Calculated properties

Calculations on an In atom (neighbours O at 2.11, 2.16, 2.25, 2.26, 2.35 and 2.36 Å; nearest metal In at 3.04 Å; 4.06 Å from the defect) at an O vacancy (charge +1; the missing O was bonded to 3 In; nearest metals In at 2.1 Å, In at 2.1 Å, In at 2.1 Å, Ga at 3.5 Å and In at 3.8 Å) in amorphous In-Ga-Zn oxide (In:Ga:Zn = 3:1:1) with DFT (r2SCAN) (remark: a learned potential made the glass; this form is never the stable one in HSE06) yield a spin-up minus spin-down s-electron count in the atomic PAW sphere of 0.002 electrons, a p contribution to the atom's net spin in its projector augmented-wave (PAW) sphere of 0.001 electrons and a d spin density integrated over the atom's PAW sphere of 0.000 electrons.
Calculations on an oxygen–hafnium divacancy (VO–VHf) in HfO₂ (Pca2₁) (in its lowest form at each charge) with hybrid DFT (HSE06) (remark: the supercell may bias an open shell's anisotropy; a doubtful electronic state; not checked against measurements) yield an ε(-2/-3) − E_VBM at ΔV/V = -1.5% (hydrostatic) of 5.153 eV, an ε(-2/-3) − E_VBM at ΔV/V = +1.5% (hydrostatic) of 5.122 eV, a Fermi level above EV at which the stable charge state changes between -2 and -3, with -2% biaxial strain in the (001) plane of 5.226 eV, a Fermi level above EV at which the stable charge state changes between -2 and -3, with +2% biaxial strain in the (001) plane of 5.047 eV, a Fermi level above EV at which the stable charge state changes between -2 and -3, at -1% strain under uniaxial stress along [100] of 5.121 eV and a Fermi level above EV at which the stable charge state changes between -2 and -3, at +1% strain under uniaxial stress along [100] of 5.153 eV.
Calculations on the conversion of adsorbed Ru(acac)3 and adsorbed atomic oxygen into adsorbed Ru(CH₃C(O)CHC(CH₂)O)(acac)2 and adsorbed OH on Ru(101̄1) (acac: acetylacetonate) with r2SCAN+rVV10//rev-vdW-DF2 (remark: this method puts whole depositions too far uphill; close to its periodic image, so may depend on the cell's size) yield a reaction energy with each species adsorbed separately of -0.14 eV.
Calculations on the reaction O-H* + SiMe3(OMe) → O-SiMe3* + MeOH (first ligand exchange) on alpha-cristobalite SiO₂ (101) surface, single silanol coverage 4.9 /nm² (1.63 nm² cell) with r2SCAN+rVV10 (remark: not checked against measurements) yield an adsorption energy before reaction (negative if bound) of -0.83 eV, a net reaction energy including product desorption, from separated reactants to separated products of -0.44 eV, an energy of the adsorbed products relative to the separated reactants, before desorption of -1.27 eV and an E_des of the gaseous product of 0.83 eV.
Calculations on the first intermediate of the wet-etch step in which aqueous H₃PO₄ breaks the Si-N bond of the silicon nitride cluster Si(NH₂)₂F-NHSiH₃ (1 further explicit water, etchant at 1 mol/L, associative path; at this point: adduct) with ωB97M-V/SMD//B3LYP-D4 yield a Si-N WBO (bond to leaving group) of 0.80, an IAO charge on the central Si atom of 1.80 e, a q_IAO(leaving N) of -1.18 e and a new-bond Si–O Wiberg index of 0.50.
With r2SCAN+rVV10, we obtain for tricarbonyl(trimethylenemethane)ruthenium adsorbed on a full inhibitor layer of acetic acid (bound by AcOH → C2H3O2* + ½ H2; 5.6 per nm²) on bare TiN(100) (1.78 nm² cell) a shortest H···H distance between the molecule and an inhibitor of 2.25 Å, a z-position of the precursor Ru relative to the top heavy atom of the undisturbed layer of 3.0 Å and a Q_Bader(adsorbate) of 0.00 e.
With r2SCAN+rVV10, we obtain for the reaction B2H6(g) → BH3* + BH3(g) (dissociative adsorption; one BH3 stays on the Si atom) at the two atoms of one dimer (bare Si and bare As) on otherwise H-terminated Si(001)-(2×1) (2.36 nm² cell) a zero-point energy correction to the adsorption energy before reaction of 0.02 eV and a zero-point energy correction to the reaction energy from the separated reactants to the separated products of -0.24 eV.
With DFT (r2SCAN), we obtain for Ti at the Ir/SiO₂ coincidence phase boundary, (111) plane of Ir against the O-terminated (0001) plane of α-quartz SiO₂ (substituting for Ir 0.7 Å from the interface plane, one solute atom per 0.83 nm², matched at 13:4 surface cells, rotated by 13.9°, SiO2 strained by -0.4% and -0.4%) (remark: not checked against measurements; an idealized interface, with no sites tried inside the SiO2; the partner has distorted) an E_seg relative to a substitutional site in bulk Ir (negative if bound) of -2.07 eV.
With DFT (LDA), we obtain for AbA-BcB-CaC-AbA-BcB-CaC stacked 6-layer WSe₂ (sites lettered from the bottom, anions in capitals) (remark: not checked against measurements) a distance between neighboring atomic planes at the interface of layers 1 and 2 from the bottom of 3.077 Å, a distance between neighboring atomic planes at the interface of layers 2 and 3 from the bottom of 3.086 Å, a distance between neighboring atomic planes at the interface of layers 3 and 4 from the bottom of 3.088 Å, a distance between neighboring atomic planes at the interface of layers 4 and 5 from the bottom of 3.086 Å and a distance between neighboring atomic planes at the interface of layers 5 and 6 from the bottom of 3.077 Å.
With RPBE on rescaled r2SCAN geometries, we obtain for an excess fluorine atom in a-Mo₂C (in one cell, at the highest saddle of the easiest endless path, with nearby atoms Mo 2.04, Mo 2.06, Mo 2.24, Mo 2.36, Mo 2.49 Å away, without zero-point energy) (remark: not checked against measurements; an unconverged hop may be higher; for H in metallic glasses such barriers are mostly above the measured ones; a learned potential made the glass) a permeation activation energy (per atom, referenced to gas-phase F₂) of 1.05 eV.
With LAK on r2SCAN geometries, we obtain for an O atom (bonded to 2 In, 1 Ga and 1 Zn; 3.47 Å from the defect) at an O vacancy holding two H (charge +2; as one H on metal and a hydroxyl; the missing O was bonded to 3 In and 1 Ga; nearest metals Ga at 1.9 Å, In at 2.3 Å, In at 2.4 Å, In at 2.6 Å and In at 3.5 Å) in low-density amorphous structure of InGaZnO₄ at 5.53 grams per cubic centimetre (remark: such values missed their lab check; a learned potential made the glass; includes a lasting rearrangement of the glass) an electric quadrupole coupling constant C_Q of the O-17 nucleus of 3.50 MHz.
Calculations on Gd/Nb co-doped tetragonal ZrO₂ (P42/nmc) with 3.12% Gd and 3.12% Nb on the cation sites (stress-free, one quasi-random Zr30GdNbO64 cell) with DFT-PBEsol (remark: not checked against measurements) yield a shortest edge length of the pseudo-cubic unit cell of 5.075 Å, an intermediate-length cell edge in the pseudocubic setting of 5.081 Å and a longest pseudocubic axis of 5.187 Å.
With ωB97M-V/C-PCM//B3LYP-D4, we obtain for Ga–N bond cleavage in Ga(OH)₂(H₂O)-NHGa(OH)₂(H₂O) (a cluster model of GaN) by OH⁻ in aqueous solution (3 further explicit waters, etchant at 1 mol/L, hydrolysis) (remark: this method missed its lab check; the change with temperature is unreliable; the metal has fewer neighbors than in many solids, so may react far more easily than its film; the metal may hold too few waters; ωB97M-V's barriers on metals are below measured ones; forms with a further bridge, which can be much lower, were left out) a log10(k_Eyring/s⁻¹) per bond at 80 °C with 1 mol/L etchant of 4.0.
With HSE06 on r2SCAN geometries, we obtain for an O atom (bonded to 2 In and 2 Zn at 1.95 to 2.23 Å) in In-Zn-O in the amorphous phase (In:Zn at. ratio 1:1) (defect-free, quenched sample 3) (remark: such values missed their lab check; a learned potential made the glass) an electric quadrupole coupling constant C_Q of the O-17 nucleus of -2.45 MHz.
With DFT (r2SCAN), we obtain for (Gd,Ti):HfO₂, tetragonal P42/nmc, 12.5% Gd plus 6.25% Ti cation-site substitution with compensating vacancies on 3.12% of O sites (stress-free, one quasi-random Hf26Gd4Ti2O62 cell) (remark: the same calculation in r2SCAN+rVV10 missed its lab check; the tetragonal cell is distorted, and is tetragonal only on average; nearer to cubic than to tetragonal) a ⟨ε^S⟩, static relative permittivity of 24.1, a minimum principal static dielectric constant (clamped, constant strain) of 20.9, a second-largest principal static permittivity at constant strain of 25.3 and a largest principal static dielectric constant at fixed strain of 26.0.
With r2SCAN+rVV10, we obtain for tetragonal (P42/nmc) HfO2 with Ba on 6.25% of the cation sites and compensating vacancies on 3.12% of the O sites (stress-free, one quasi-random Hf30Ba2O62 cell) (remark: this method missed its lab check; the tetragonal cell is distorted, and is tetragonal only on average) an energy difference from the polar Pca2_1 phase, E − E(Pca2_1) of 3.4 meV per formula unit.